First-principles data

[DFT (r2SCAN)] cubic yttrium sesquioxide (No. 206), vacancy-mediated Sc diffusion on the Y sublattice, path: the lowest for long-range travel, charge -3 (remark: a rival form or path lies close; not checked against measurements): migration barrier at a hydrostatic volumetric strain of -1.5% = 2.857 eV, migration barrier at a hydrostatic volumetric strain of +1.5% = 2.571 eV, diffusion barrier with -2% equibiaxial strain applied in the (001) plane (most favourable orientation) = 2.703 eV, diffusion barrier with +2% equibiaxial strain applied in the (001) plane (most favourable orientation) = 2.358 eV, diffusion barrier for the most favourable orientation under uniaxial [110] loading, strain -1% = 2.717 eV, diffusion barrier for the most favourable orientation under uniaxial [110] loading, strain +1% = 2.673 eV